[HSE06-D3(BJ)//r2SCAN+rVV10] surface-fluorinated α-Al₂O₃(0001), 10.2 F nm⁻², reaction Al* + 3 F* + HNMe2(g) → Al vacancy + AlF2(NMe2)(g) + HF(g) at a top Al atom (originally bonded to 3 F and 3 O), 1.37 nm² supercell with the surface rebuilt (remark: r2SCAN+rVV10 missed its lab check on which materials etch; the starting site has a lower form; the surface has many rebuilt forms, and lower ones may exist): overall reaction energy per atom removed = 5.37 eV
[RPBE//r2SCAN+rVV10] AlF₃ (amorphous), reaction Al* + 3 F* + SiCl4(g) → Al vacancy + AlF2Cl(g) + SiFCl3(g) at a top Al atom (originally bonded to 5 F), 1.39 nm^2 surface supercell (remark: r2SCAN+rVV10 missed its lab check on which materials etch; one site of one small amorphous model): overall reaction energy per atom removed = 2.16 eV
[r2SCAN+rVV10] (100) surface of β-ZrF₄, reaction Zr* + 4 F* + 2 SiCl4(g) → Zr vacancy + ZrF2Cl2(g) + 2 SiFCl3(g) at a top Zr atom (originally bonded to 6 F), 1.54 nm^2 surface supercell (remark: this method missed its lab check on which materials etch): overall reaction energy per atom removed = 2.76 eV